LiFeTi2O6 (#146) was studied in Hartree-Fock (remark: not the ground state), where its net magnetic moment equals 0.50 μB/atom.
Within optB88-vdW, Ag2CdVS2Te2 (#42) is found to have a net magnetic moment of 0.13 μB/atom.
NbAgCo4 (#216) was studied in PBEsol+SOC (remark: doubtful), where its net magnetic moment equals 0.47 μB/atom.
CaCoOS (#36) ([010], [100] shear strain component = +3%) was studied in HISS, where its net magnetic moment equals 0.00 μB/atom.